With PBEsol, we obtain for Y6Al2O (Fm-3m) a magnetic moment per atom of 0.0 μB per atom.